Simulation summary

Compound & Space group & Case & Method & Remark & Result \\
\hline
Ni2In3 intermetallic & P-3m1 & -1.6% axial strain in the [11-20] direction & r2SCAN meta-GGA & - & average DOS within approximately ±0.2 eV of the Fermi level 0.308 states/eV per atom; energy difference ΔE with respect to the unstrained lattice 1.699 meV atom⁻¹; axial stress under uniaxial loading (tensile positive) -2.036 GPa \\
FePdPt2 & P4/mmm & +0.75% uniaxial strain along [110] & N12 & - & average DOS within approximately ±0.2 eV of the Fermi level 1.152 states/eV per atom; largest local magnetic moment (spin contribution) 3.034 μB; energy difference ΔE with respect to the unstrained lattice 0.584 meV atom⁻¹; axial stress under uniaxial loading (tensile positive) 1.773 GPa \\
CSi7 & R3 & - & r2SCAN meta-GGA & doubtful: the cells may differ in a second way, such as a distortion that only some of them made, so their differences needn't come from the stated change & average DOS within approximately ±0.2 eV of the Fermi level 0.132 states/eV per atom \\
Mg5In intermetallic & R32 & - & LAK & - & average DOS within approximately ±0.2 eV of the Fermi level 0.402 states/eV per atom \\